## IrTi3(010) surface in Immm, 4.4 Å thin film
DFT (PBEsol) results
work function: 4.30 eV

## PdRh7 in Fm-3m, lithium dopant on a palladium site, site fraction 1/4
DFT (PBEsol) results
density of states within about 0.4 eV of the Fermi energy: 1.422 states/eV per atom

## Ca2SrBaSb2O(100) surface in I4mm, 4.8 Å thin film
DFT (r2SCAN) results
theoretical E_g^dir: 0.964 eV

## FeB2O4 in C2/c, neutral oxygen vacancy (3-fold site), 28-site supercell
LC-ωPBE results
remark: not the ground state
theoretical widest DOS gap near the Fermi level E_F: 9.124 eV
theoretical gap between the highest occupied and lowest unoccupied levels: 9.124 eV
total magnetization of the cell: 16 Bohr magnetons
largest local magnetic moment (spin contribution): 3.605 Bohr magnetons

## MgTi2C in R-3m
PET-MAD-S 1.6 (machine-learned potential) results
elastic constant C44: 44.66 GPa
polycrystalline Poisson's ratio ν (Hill average): 0.231
isotropic aggregate V_P: 7.151 km s⁻¹
speed of sound (shear waves, polycrystal): 4.229 km s⁻¹
Debye temperature from elastic constants: 563.8 K

## discandium trisulfide (Sc2S3) in Fddd, vanadium dopant on a scandium site (site 1 of 2), site fraction 1/16
hybrid DFT (HSE06) results
theoretical widest DOS gap near the Fermi level E_F: 1.808 eV
theoretical gap between the highest occupied and lowest unoccupied levels: 1.808 eV
total magnetization of the cell: 2 Bohr magnetons
largest local magnetic moment (spin contribution): 1.846 Bohr magnetons
experiment: undoped Sc2S3 (Fddd): band gap = 2.78 eV

## NbWS2Te2, Cl substituting for S (next to 2 Nb and 1 W) in a sheet, 1 in 12
r²SCAN+SOC results
remark: doubtful: it includes the strain energy of another functional's geometry
substitution energy E_sub: -0.15 eV

## Hg3Cd3S5Te in Cm, neutral sulfur vacancy (site 1 of 3), 36-site supercell
DFT (r2SCAN) results
theoretical widest DOS gap near the Fermi level E_F: 1.039 eV
theoretical gap between the highest occupied and lowest unoccupied levels: 1.039 eV

## Au3Pd2La2(001) surface in C2/m, 6.7 Å thin film
HSEsol results
theoretical bandgap: 0.00 eV

## Ta5As2P3 in P-6m2, germanium dopant on an arsenic site, site fraction 1/6
hybrid DFT (HSE06) results
density of states within about 0.4 eV of the Fermi energy: 0.191 states/eV per atom

## Zn2BeSSe2(100) surface in Imm2, 3.8 Å thin film
hybrid DFT (HSE06) results
theoretical bandgap: 3.81 eV

## Mo9Ta2 in P-1
PET-MAD-S 1.6 (machine-learned potential) results
lowest optical-branch frequency at the BZ center (negative for an imaginary mode): 95.83 cm^-1

## Nb5Si2P in Fmmm
BEEF-vdW results
density of states within about 0.4 eV of the Fermi energy: 0.529 states/eV per atom

## Ga2AlAsSe3 in Cm, (010) surface, 7.7 Å film
MGGAC results
remark: doubtful: the cells may differ in a second way, such as a distortion that only some of them made, so their differences needn't come from the stated change
ionization energy: 6.62 eV

## Rh5V, (010) surface slab, roughly 11 Å in thickness, outermost Rh sites occupied by Ru
optB88-vdW results
density of states within about 0.2 eV of the Fermi energy: 1.095 states/eV per atom

## Zr8N7 in C2/m, neutral nitrogen self-interstitial, 30-site supercell
OFR2 results
density of states within about 0.4 eV of the Fermi energy: 0.345 states/eV per atom